Compound & Space group & Case & Method & Result \\
\hline
c-ZrO2 & - & - & PBE & m_e* 0.82 m_0 \\
Ge2VSbTe5 & No. 156 & (0001) plane strained biaxially by +0.8% & revPBE & density of states N(E) averaged over approximately E_F ± 0.2 eV 0.433 states/eV per atom; spin polarisation near the Fermi level 88.74 %; max. atomic spin moment m_s 2.174 μB \\